Calculated properties

Within r²SCAN, WCu2MgN4 (space group I-42m) (+3% strain along the [100] axis, no transverse cell relaxation) is found to have a mean distance to the nearest neighbour of 1.945 Å, a shortest distance from N to its first shell of neighbours of 1.886 Å and a longest distance from N to its first shell of neighbours of 2.094 Å.